Calculations on Mo on the W site paired with N on the Se site in 2H-tungsten(IV) selenide [P63/mmc] with DFT-r2SCAN yield an association energy for (Mo_W–N_Se) (q = 0) formed from Mo_W (q = 0) + N_Se (q = 0) (positive means attraction) of -0.10 eV and an association energy for (Mo_W–N_Se) (q = -1) formed from Mo_W (q = 0) + N_Se (q = -1) (positive means attraction) of -0.11 eV.
With HSE06 on a learned potential's paths, we obtain for S vacancy migration in stibnite antimony(III) sulfide (ion charge: -2, path: the easiest) a migration energy of 0.65 eV.
Calculations on C on the N site in wurtzite aluminium nitride [P63mc] with PBE0 yield a transition level ε(1+/0) measured from the VBM of 1.08 eV and a transition level ε(0/1-) measured from the VBM of 2.06 eV.
With DFT-r2SCAN, we obtain for a neutral Ga vacancy in SrPdGa3 [Cmcm] (Ga-rich chemical potential, lattice site 4c, frac. coords. [0, 0.66, 0.25]) a formation energy without structural relaxation of 1.72 eV and a change in net magnetic moment of 0.0 μB.